With HSE06@PBE, we obtain for tetragonal Ta2AgKO6 [P4/mmm] ((1,1) superlattice) a calculated E_gap of 3.88 eV.
Calculations on tetragonal PbAg [P4/nmm] ((2,2) superlattice) with PBEsol yield an E_form of 0.06 eV per atom.
Calculations on chalcopyrite AlAgTe2 with PBE (remark: doubtful: it includes the strain energy of another functional's geometry) yield an E_form of -0.35 eV per atom.
Calculations on cubic Fe2Al [Fd-3m] with PBE (remark: doubtful: it includes the strain energy of another functional's geometry) yield an E_form of -0.06 eV per atom.
With PBEsol, we obtain for tetragonal TaZrCN [P4/mmm] an E_form of -1.25 eV per atom.
With LDA, we obtain for trigonal H2Cd2O2BrCl [P3m1] ((1,1) superlattice) a m_h* (harmonic average over directions) of 0.818 m₀.
Calculations on hcp Os with PBE yield a ρλ along the c-axis of 4.313 10⁻¹⁶ Ω m².
With WC, we obtain for trigonal In3AsSb2 [P3m1] a calculated E_gap of 0.00 eV.
Calculations on CoNiCu2Al4 [P4/mmm] (1 + 1 superlattice) with PBE yield a calculated density of 5.814 g/cm^3, a mean nearest-neighbor separation of 2.514 Å, a unit-cell parameter a of 2.907 Å, a lattice parameter c of 11.92 Å, a mean separation ⟨d⟩ between cobalt and its 8 closest neighbors of 2.478 Å and a mean separation ⟨d⟩ between nickel and its 8 closest neighbors of 2.503 Å.
Calculations on trigonal Sn2Ni7Si2 [P3m1] ((2,2) superlattice) with PBE yield an E_form of -0.21 eV per atom.
Calculations on a sheet of PtTe (two layers, parallel, Te over Pt) with WC yield an average DOS within approximately ±0.2 eV of the Fermi level of 0.556 states/eV per atom.
Calculations on an isolated sheet of BiSnSbTe4 (parallel bilayer, Te-on-Bi stacking) with LDA yield an interlayer binding energy of the bilayer of 0.279 J/m2.
Calculations on tetragonal MoGeSi [I4mm] with PBE+SOC yield a calculated E_gap of 0.00 eV.
Calculations on cubic CoFeBeSi [F-43m] with LDA (remark: doubtful) yield an average DOS within approximately ±0.4 eV of the Fermi level of 0.559 states/eV per atom.
With PBE, we obtain for Ta2NbVC2 [P3m1] (2 + 2 superlattice) a calculated density of 11.01 g/cm^3, a mean nearest-neighbor separation of 2.150 Å, a unit-cell parameter a of 3.083 Å, a lattice parameter c of 19.42 Å, a mean separation ⟨d⟩ between niobium and its 3 closest neighbors of 2.184 Å and a mean separation ⟨d⟩ between vanadium and its 3 closest neighbors of 2.084 Å.
Calculations on tetragonal GaAlCdS4 [I-4] ((1,1) superlattice) with PBE yield an E_form of -0.83 eV per atom.